Computed values

A (110)-oriented film of In1 Te1 (thickness ~11 Å, Ge replacing the outermost In atoms) was studied in DFT (PBE) (remark: doubtful), where its density of states within about 0.2 eV of the Fermi level equals 0.426 states/eV per atom. As1 P1 Ta2(11-20) (space group P-6m2, No. 187) (6.6 Å thick film) was studied in DFT (PBEsol) (remark: doubtful), where its density of states within about 0.2 eV of the Fermi level equals 0.254 states/eV per atom. The (001) surface of TiAl2 (space group I41/amd) (12.1 Å film) was studied in DFT (PBE), where its density of states within about 0.2 eV of the Fermi level equals 0.472 states/eV per atom. Within DFT (PBE), C3 Ge1 Pb4(11-20) (space group P3m1, No. 156) (5.9 Å thick film) is found to have a density of states within about 0.2 eV of the Fermi level of 0.351 states/eV per atom. The (001) surface of orthorhombic NiGe (space group Pnma) (11.5 Å film) was studied in DFT (PBE), where its density of states within about 0.2 eV of the Fermi level equals 0.470 states/eV per atom. Ti2ZrCN2 (space group I4mm) was studied in DFT (PBEsol), where its density of states within about 0.2 eV of the Fermi level equals 0.329 states/eV per atom. Cu1 Ir1(11-20) (space group R-3m, No. 166) (4.0 Å thick film) was studied in r2SCAN meta-GGA, where its density of states within about 0.2 eV of the Fermi level equals 0.960 states/eV per atom. Within PBE+D3(BJ), an ultrathin sheet of Se1 Te1 Zr1 (space group P3m1, No. 156) (3 monolayers) is found to have a density of states within about 0.2 eV of the Fermi level of 0.254 states/eV per atom. Mo2 Ta2 W1 (space group Fmmm, No. 69) was studied in r2SCAN meta-GGA, where its density of states within about 0.2 eV of the Fermi level equals 0.549 states/eV per atom. Co2 Si2 Zr1(1 0 0) (space group I4/mmm, No. 139) (5.6 Å thick film) was studied in DFT (PBE), where its density of states within about 0.2 eV of the Fermi level equals 1.066 states/eV per atom. Within MS2, Au3 Bi1 (space group Pmmn, No. 59) is found to have a density of states within about 0.2 eV of the Fermi level of 0.438 states/eV per atom. Within r2SCAN meta-GGA, Nb1 Si4 W1(1 0 0) (space group Cmmm, No. 65) (4.6 Å thick film) is found to have a density of states within about 0.2 eV of the Fermi level of 0.555 states/eV per atom. Within r2SCAN meta-GGA, B2 Nb1 Sc1(1 0 0) (space group Pmn2_1, No. 31) (9.5 Å thick film) is found to have a density of states within about 0.2 eV of the Fermi level of 0.497 states/eV per atom. Within vdW-DF-cx, an ultrathin sheet of S1 Sn1 Te1 (space group P3m1, No. 156) (4 monolayers) is found to have a density of states within about 0.2 eV of the Fermi level of 0.348 states/eV per atom. W2Mo (space group Cmmm) was studied in r2SCAN meta-GGA, where its density of states within about 0.2 eV of the Fermi level equals 0.464 states/eV per atom. Al1 C2 Nb4 Ti1(11-20) (space group P-6m2, No. 187) (6.1 Å thick film) was studied in DFT (PBEsol), where its density of states within about 0.2 eV of the Fermi level equals 0.918 states/eV per atom.